Simulation summary

At the r2SCAN+rVV10 level, AsH$_{3}$ on θ = 0.5 ML O (threefold hollows, 2×1) on W(110) (non-dissociative adsorption, θ = 0.88 nm⁻²) (remark: at best metastable, as a reacted form is lower in r2SCAN+rVV10) shows a q$_{ads}$ (Bader, net) of 0.15 e and a work function change upon adsorption of -0.63 eV. At the rev-vdW-DF2 level, CCC adsorbed on the Ir(111) surface shows a total net Bader charge summed over the adsorbate atoms of -0.77 e, a ΔΦ upon adsorption (1 adsorbate per 1.03 nm²) of -0.13 eV and a highest harmonic vibrational frequency of the adsorbate of 1292 cm-1. At the r2SCAN+rVV10 level, atomic sulfur on the bare Ru(0001) surface (adsorbate surface density 0.99 × 10¹⁸ m⁻²) shows a q$_{ads}$ (Bader, net) of -0.50 e, a work function change upon adsorption of 0.03 eV and a size of the Hirshfeld-partitioned spin moment on the adsorbed species of 0.00 μ_B. At the r2SCAN+rVV10 level, (3-aminopropyl)triethoxysilane adsorbed on Si0.5Ge0.5(100)-(2×1), with one H on each dimer atom (non-dissociative adsorption, θ = 0.41 nm⁻²) (remark: one random arrangement of the alloy) shows a q$_{ads}$ (Bader, net) of -0.01 e and a vacuum level shift upon adsorption of -0.40 eV. At the rev-vdW-DF2 level, HCO adsorbed on Mo/N-terminated β-Mo2N(001) shows a total net Bader charge summed over the adsorbate atoms of -1.10 e, a ΔΦ upon adsorption (1 adsorbate per 1.08 nm²) of 0.10 eV and a highest harmonic vibrational frequency of the adsorbate of 2830 cm-1. According to r2SCAN+rVV10, adsorbed Co(CO)$_{3}$(NO) on amorphous HfO$_{2}$ at an OH coverage of 6.7 groups per nm² (non-dissociative adsorption, θ = 0.84 nm⁻²) (remark: one small patch, and a learned potential made the glass) has a q$_{ads}$ (Bader, net) of -0.02 e and a vacuum level shift upon adsorption of -0.04 eV. At the rev-vdW-DF2 level, atomic O adsorbed on Co/Si-terminated CoSi(100) precovered with 15.4 Si per nm² (1.17 nm² cell) shows a total net Bader charge summed over the adsorbate atoms of -1.61 e, an adsorption-induced work function change of 0.10 eV and a highest harmonic vibrational frequency of the adsorbate of 604 cm-1. At the r2SCAN+rVV10 level, RuO4 adsorbed on α-cristobalite SiO2(101) with 4.9 single silanols per nm² (coverage 0.61 per nm², intact) shows a q$_{ads}$ (Bader, net) of -0.02 e and a vacuum level shift upon adsorption of -0.07 eV.